First-principles data

## NaIrGe (P4/nmm)
DFT (r2SCAN) results
rigidity modulus: 36 GPa
Young's modulus: 90 GPa

## Zr26PtP27 (Fm-3m)
DFT (PBEsol) results
rigidity modulus: 78 GPa
Young's modulus: 198 GPa

## Hf4GaC3 (P63/mmc)
DFT (r2SCAN) results
rigidity modulus: 144 GPa
Young's modulus: 343 GPa

## Sc3CuGa2 (P-3m1)
DFT (r2SCAN) results
rigidity modulus: 43 GPa
Young's modulus: 111 GPa